DFT results

polar tetragonal (P4mm) PbTiO3(001) slab between the (001) faces of two short-circuited platinum electrodes, 17 cation planes thick, ending in TiO2, fcc Pt strained to fit the film, abrupt single-domain model, with Nb in place of all the outermost cations at its top interface, polarized away from the top interface, planes counted from the interface that the polarization points away from
functional: r2SCAN+rVV10
remark: not checked against measurements
Fermi-level density of states of cation layer 7: 5.2e-06 per eV per cation
Fermi-level density of states of cation layer 8: 5.7e-07 per eV per cation
Fermi-level density of states of cation layer 9: 1.4e-06 per eV per cation
Fermi-level density of states of cation layer 10: 3.1e-06 per eV per cation
Fermi-level density of states of cation layer 11: 2.7e-05 per eV per cation
Fermi-level density of states of cation layer 12: 3.9e-05 per eV per cation